compound  case  theory  remark  Gibbs energy of activation Δ‡G for TS1 measured from the isolated reactants (formation of the Si-O bond, 25 °C) [kJ mol⁻¹]
the aqueous oxidation of the Ge-Si bond of Ge(SiH3)3-SiH3 (a cluster model of SiGe) by HO2⁻  3 further explicit waters, etchant at 1 mol/L, multistep oxidation  r2SCAN-D4/SMD//B3LYP-D4  this method missed its lab check; the vibrations don't confirm a saddle  34.7